First-principles data

formula  space group  system  method  remark  result
the reaction Al(CH3CH(CH2)CH3)(Cp)* → Al(Cp)* + CH3CH(CH2)CH3* on Al/Rh-terminated RhAl(110)  -  -  harmonic transition-state theory on RPBE//rev-vdW-DF2  an adsorbate's ring lies on the surface, and has nearly left its metal  log₁₀ of the forward rate constant kf (s⁻¹) at 200 °C 5.0; log₁₀ of the forward rate constant kf (s⁻¹) at 300 °C 6.6; log₁₀ of the forward rate constant kf (s⁻¹) at 400 °C 7.7
amorphous InGaZnO4 (cooled at 3 K/ps)  -  O atom (bonded to 1 In and 2 Ga; 3.45 Å from the defect) at interstitial H (charge +1; as a hydroxyl; nearest metals In at 2.6 Å, In at 2.6 Å, In at 2.6 Å, Zn at 2.7 Å and Zn at 3.0 Å)  r²SCAN  such values missed their lab check; a learned potential made the glass  ¹⁷O C_Q 4.18 MHz; electric-field-gradient (EFG) asymmetry η 0.33
cubic diamond (carbon)  -  substitutional Be dopant complexed with a substitutional Si dopant, charge -1, spin 1/2, about C3v symmetry, nucleus: C with 4 C at 1.53 to 1.56 Å, 3.77 Å from the atom with the most spin, mean of 3 alike  DD-PBE0 on HSE06 geometries  -  isotropic ¹³C hyperfine coupling constant 20.0 MHz; dipolar ¹³C hyperfine coupling constant T (A∥ = a_iso + 2T) 2.95 MHz; net spin within the atom's Voronoi cell 0.026 electrons
c-boron nitride  -  S dopant on a N site complexed with a Si dopant on a B site, charge-state-specific ground-state geometry  r²SCAN  the pair may not be bound; not checked against measurements  lowest eigenvalue of the elastic dipole tensor in charge state +2, with the Fermi level at the VBM (positive for lattice expansion) 38.8 eV; intermediate principal component of the defect elastic dipole in charge state +2, Fermi energy at the valence-band maximum, positive for a defect that expands the host 43.0 eV; elastic dipole tensor, max. principal value (q = +2, EF at VBM, > 0 for expansion) 43.0 eV
aqueous cleavage of the Si-N bond of Si(OSi(OH)3)(OH)2-NHSiH3 (a cluster model of nitride with silica on it) by H2F3⁻  -  microsolvated by 3 extra waters, 1 mol/L etchant, associative route  PBE0-D3(BJ)/SMD//B3LYP-D4  this method missed its lab check; ωB97M-V's Si-N barriers are far below those from measured etch rates  maximum Gibbs energy rise from the reactants or any minimum to a later transition state at 25 °C 36.1 kJ mol⁻¹; log10 of the Eyring rate constant per bond (s⁻¹) at 25 °C and 1 M etchant 6.5
reaction Rh(acac)3(g) + 9 N2H4(g) → Rh(s) + 6 CO(g) + 21/2 H2(g) + 9 N2(g) + 9 CH4(g)  -  acac: acetylacetonate  optB88-vdW//rev-vdW-DF2  this method missed its lab check, putting depositions too far uphill  reaction energy (electronic) -3.37 eV; Gibbs free energy of reaction at 200 °C and 1 bar partial pressure of each gas -23.51 eV; Gibbs free energy of reaction at 300 °C and 1 bar partial pressure of each gas -26.87 eV; Gibbs free energy of reaction at 400 °C and 1 bar partial pressure of each gas -30.25 eV
gallium mononitride  -  Ca dopant on a Ga site complexed with a Ge dopant on a Ga site, charge +1, spin 1/2, about C1 symmetry, nucleus: Ga with 4 N at 1.92 to 1.96 Å, 1.96 Å from the atom with the most spin, the higher in isotropic coupling's size of 2 such  HSE06  the isotropic part lacks core polarization  A_iso(⁶⁹Ga) -98.1 MHz; b(⁶⁹Ga) (axial hf term, A∥ = a + 2b) 1.34 MHz
bare β-Si3N4(0001)  -  C atom (in C8H21N2Si; bonded to 2 H, C and N; one of 4 alike) of reacted SiH2(NEt2)2 (split into C8H21N2Si (on N and Si) and H (on Si)), coverage 0.67 per nm²  r²SCAN ΔSCF on r²SCAN+rVV10 geometries  its lab check passed, but had no case like this; the surface is metastable, as it has a lower form; other products may be lower  C 1s BE (vs. E_vac of the adsorbate-free surface, one-point calibration to experiment) 291.79 eV
MoCp(CO)2(NO) adsorbed on Mo(110) precovered with 9.1 CO per nm²  -  slab cell with a surface area of 1.75 nm²  r²SCAN+rVV10//rev-vdW-DF2  the same calculation in rev-vdW-DF2 missed its lab check on clean surfaces; an adsorbed state may be short-lived  adsorption energy, with more negative values meaning stronger binding -5.61 eV
aluminium nitride  -  Ge dopant on an Al site complexed with a Zn dopant on an Al site, charge -1, spin 1/2, about C1 symmetry, nucleus: Ge with 4 N at 1.90 to 2.00 Å, part of the defect and with the most spin  HSE06  this charge is never the stable one; the isotropic part lacks core polarization  isotropic ⁷³Ge hyperfine constant -516 MHz; anisotropic ⁷³Ge hyperfine coupling constant b (A∥ = a + 2b) -9.25 MHz
polar orthorhombic (Pca21) Hf0.5Zr0.5O2 with Ca on 6.25% of the cation sites and compensating vacancies on 3.12% of the O sites  -  (111) film at +2% biaxial strain, one quasi-random Hf15Zr15Ca2O62 cell, uniform polarization reversal with oxygen crossing the cation planes, through Pbcm  LDA  the same calculation in r2SCAN+rVV10 missed its lab check; real films switch at far lower fields  forward intrinsic coercive field (maximum-slope estimate from the switching path) 19.7 MV/cm; ideal coercive field from the steepest point of the switching energy profile, backward 18.9 MV/cm
wurtzite ZnO  P63mc  Ag on Zn's site next to a vacancy of Zn, net spin 1 μB at charge 0 and 0 μB at charge -1  r²SCAN  depends on the cell's size; such barriers missed their lab check, and real ones can be far lower  electron capture barrier from Marcus theory (initial charge state 0) 0.84 eV; classical barrier for hole capture at charge state -1 (configuration-coordinate diagram) 0.01 eV; Marcus barrier for hole capture in charge state -1 0.01 eV
amorphous In-Ga-Zn oxide (In:Ga:Zn = 1:2:1)  -  O atom (bonded to 1 In and 3 Zn; 3.61 Å from the defect) at an O vacancy holding two H (charge 0; as two H on metals; the missing O was bonded to 2 Ga and 1 Zn; nearest metals Ga at 1.7 Å, Zn at 2.6 Å, Ga at 2.6 Å, Ga at 3.1 Å and Ga at 3.1 Å)  r²SCAN  not checked against measurements; a learned potential made the glass; includes a lasting rearrangement of the glass; with the core hole its sign may differ  ΔEB(O 1s, initial state) with respect to the pristine-film O average -0.45 eV; O 1s binding energy shift without final-state effects, relative to the same atom in the absence of the defect -0.08 eV
reaction Rh(cyclo[CCHCHCHCH])* → Rh* + cyclo[CCHCHCHCH]* on Si-terminated MnP-type RhSi(011) (axes b < a < c) precovered with 15.2 Si per nm²  -  slab cell with a surface area of 1.58 nm²  rev-vdW-DF2  this method puts whole depositions too far uphill; the surface itself rearranges; an adsorbed state may be short-lived  energy change of the surface reaction, each species adsorbed on its own 0.48 eV
trinickel silicide  No. 221  Ge diffusing interstitially  optB86b-vdW on r²SCAN geometries  not checked against measurements  migration barrier within the (100) plane 0.73 eV; activation energy for migration in three dimensions 1.17 eV; dissolution energy of Ge at the rate-limiting saddle point (reference: bulk germanium) 4.17 eV
metallic silver  -  In-vacancy complex, in the lowest-energy configuration along its migration path  PBEsol  a rival form or path lies close; this method missed its lab check  Ω_rel -1.6 Å^3
monoclinic zirconium(IV) oxide  -  La dopant on a Zr site complexed with a N dopant on an O site, charge +1, spin 1/2, on the O site with 3 Zr at a mean 2.09 Å, about C1 symmetry, nucleus: Zr with 7 O at 2.04 to 2.31 Å, 3.15 Å from the atom with the most spin  DD-PBE0 on HSE06 geometries  the isotropic part lacks core polarization  anisotropic component (A∥ − A_iso)/2 of the ⁹¹Zr hyperfine tensor -2.84 MHz
reaction ScCp3(g) + 6 Al(CH3)3(g) → Al3Sc(s) + 3 AlCp(g) + 18 CH3(g)  -  -  CCSD(T) with measured sublimation enthalpies and rev-vdW-DF2's formation energy of the solid  -  ΔH_298K for the reaction 34.37 eV
aqueous SiF3-N(CH3)SiH3  -  before any attack on the bond shown by the dash  B3LYP-D4/C-PCM  -  interatomic distance r(Si-N) for the bond to the departing group 1.668 Å
CHC(CH)O* on Al/Ru-terminated RuAl(110)  -  -  r²SCAN+rVV10//rev-vdW-DF2  the same calculation in rev-vdW-DF2 missed its lab check; the slab's lower magnetic state isn't used  ΔEf (vs. CH4(g), H2O(g), H2(g)) 3.91 eV
wurtzite GaN co-doped with Li (4.17% of cation sites) and Ta (4.17% of cation sites)  -  zero pressure, single Ga44Li2Ta2N48 SQS realization, uniform (no nucleation or domain walls) switching through the layered hexagonal structure  LDA  the same calculation in r2SCAN+rVV10 missed its lab check; real films switch at far lower fields  forward intrinsic coercive field (maximum-slope estimate from the switching path) 33.3 MV/cm; ideal coercive field from the steepest point of the switching energy profile, backward 31.2 MV/cm
a-In–Ga–Zn–O with cation ratio In:Ga:Zn = 3:2:1  -  Ga atom (neighbours O at 1.84, 1.85, 1.85 and 1.86 Å; nearest metal Ga at 2.98 Å), pristine, quenched model 4  HSE06 ΔSCF on r²SCAN geometries  not checked against measurements; a learned potential made the glass  Ga 2p XPS binding energy shift vs. the mean over Ga atoms in the defect-free film -0.20 eV
Cu(C2H3O2)2(H2O)3(aq) + C2H3O2⁻ = Cu(C2H3O2)3(H2O)2⁻ + H2O  -  ligand, in any protonation state: acetate  PBE0-D3(BJ)/SMD//B3LYP-D4 with 12 explicit outer waters  the same calculation in ωB97M-V/SMD missed its lab check; the method's mean absolute error on like measurements is 3.3 log units  lg K for complex formation at 25 °C 2.3
elemental silicon  -  substitutional Ni dopant, defect charge -1, spin moment 1 μB, phonon-electron scattering not included  HSE06 (partly with r²SCAN force constants) + T-matrix and Boltzmann transport  the same calculation in r2SCAN missed its lab check on dopants that give free carriers; leaves out scattering by the defect's spin or reorientation; rough, as it's largely extrapolated to long waves; rough, as its electronic state depends on the k-points  lattice thermal conductivity κL (300 K, 1e21 defects/cm³) 7.77 W/m·K
rhombohedral barium metatitanate  -  Pd interstitial defect  r²SCAN with HSE06 band edges  a lower state may be missing; less sure for a partly filled d or f shell; a charge may not be stable; the host's gap is unsure  transition level ε(+3/+4) measured from the VBM 0.51 eV; transition level ε(+3/+4) measured down from the CBM 3.45 eV; transition level ε(+2/+3) measured from the VBM 0.59 eV; transition level ε(+2/+3) measured down from the CBM 3.37 eV; transition level ε(+1/+2) measured from the VBM 3.02 eV; transition level ε(+1/+2) measured down from the CBM 0.94 eV
the reaction CCHCO* → CHC* + CO* on Pt(111)  -  -  harmonic transition-state theory on r²SCAN+rVV10//rev-vdW-DF2  the same calculation in rev-vdW-DF2 missed its lab check on barriers  log₁₀ of the forward rate constant kf (s⁻¹) at 200 °C 5.3; log₁₀ of the forward rate constant kf (s⁻¹) at 300 °C 6.8; log₁₀ of the forward rate constant kf (s⁻¹) at 400 °C 7.9; log10(k_rev/s⁻¹) at 300 °C, per site at unit coverages 4.2
amorphous gallium zinc oxide with an atomic Ga:Zn ratio of 1:2  -  O atom (bonded to 1 Ga and 3 Zn; 3.60 Å from the defect) at an O vacancy (charge 0; the missing O was bonded to 2 Ga and 1 Zn; nearest metals Zn at 1.5 Å, Ga at 1.9 Å, Ga at 2.4 Å, Zn at 3.2 Å and Zn at 3.4 Å)  r²SCAN  not checked against measurements; a learned potential made the glass; with the core hole its sign may differ  ΔEB(O 1s, initial state) with respect to the pristine-film O average -0.48 eV; O 1s binding energy shift without final-state effects, relative to the same atom in the absence of the defect -0.38 eV
rutile tin(IV) oxide  No. 136  Sn-site vacancy, μ_tot(q = -3) = 1 μB, μ_tot(q = -4) = 0 μB  r²SCAN  an unsure charge correction; such energies were too low in their lab check  E_opt (vertical), electron photoionization to the conduction band from charge -4 0.56 eV; vertical photoluminescence energy for hole capture at charge -4 1.22 eV
(101)-oriented alpha-cristobalite SiO2 with 4.9 Q3 Si-OH surface sites per nm²  -  gain peak (mostly the C-O stretch of CO bonded to Mo; the 3rd highest in wavenumber of 4 such) in the infrared difference spectrum (after less before, reacting groups only, field normal to the surface, 20 cm-1 line width) of the step Mo(CO)6 → Mo(CO)5* + CO, 1.6 nm² per periodic cell  r²SCAN+rVV10  such values missed their lab check in r2SCAN+rVV10; the product may have lower forms  vibrational frequency in the harmonic approximation 2001 cm⁻¹
romarchite (tin(II) oxide)  -  In dopant on a Sn site complexed with an O-site vacancy, charge state -1  r²SCAN  the vacancy's electrons may be shared out unevenly  mean Bader charge per atom for 2 Sn atoms lying 3.9 Å from the defect center 1.31 e; mean Bader charge per atom for 2 O atoms lying 4.0 Å from the defect center -1.32 e; mean Bader charge per atom for 2 Sn atoms lying 4.6 Å from the defect center 1.30 e
MoP  P-6m2  Bi migration by the vacancy mechanism, on Mo's site, paired with a vacancy of Mo  optB86b-vdW on r²SCAN geometries  not checked against measurements; a structure wasn't relaxed in its final electronic state  vacancy–solute binding energy, positive for attraction 0.47 eV
disilicon dinitride oxide  No. 36  sinoite-type, axes ordered c < b < a, [010] uniaxial tension, transverse and shear stresses relaxed  r²SCAN  -  ΔV/V0 at 1% tensile strain 0.7 %; ΔV/V0 at 2.5% tensile strain 1.6 %; ΔV/V0 at 5% tensile strain 3.1 %; ΔV/V0 at 7.5% tensile strain 4.3 %; ΔV/V0 at 10% tensile strain 5.3 %; ΔV/V0 at 12.5% tensile strain 6.3 %